First-principles data

Hf2ZrCN2 [I4/mmm] by PET-OMat-S (machine-learned potential) -> softest optical mode frequency at q = 0 (negative if unstable) 122.7 cm^-1
cinnabar-type CdTe [P3121], +1.5% biaxial strain in the (0001) plane by Stillinger-Weber (force field) -> strain energy per atom 1.685 meV atom⁻¹, mean biaxial stress (tension positive) 0.545 GPa
Sn6Mn6Mg [P6/mmm, #191], spins ferromagnetic by DFT (r2SCAN) (remark: doubtful) -> cell volume per atom 19.2 Å³/atom
AgInCuSn [Pm], -2% uniaxial strain along [001] by DFT (PBEsol) -> distance from Ag to its farthest first-shell neighbor 3.298 Å, average strain perpendicular to the loading direction 0.744 %
TiSSe, two-dimensional structure by hybrid DFT (HSE06) -> theoretical energy band gap 1.44 eV
ZnHgBeTe3 [Cm, #8] by MACE-MPA-0+D3(BJ) (machine-learned potential) -> K_0 53 GPa
B1 LiH, +1% uniaxial strain along [111] by DFT-LDA -> softest optical mode frequency at q = 0 (negative if unstable) 646.0 cm^-1, ε_∞ (isotropic average) 4.984; vs experiment: unstrained LiH (Fm-3m): electronic permittivity 3.6 (low temperature)
BiNaRb2Cl6 [P4/mmm, #123], -1% biaxial strain in the (001) plane by DFT (PBE) -> cell volume per atom 33.6 Å³/atom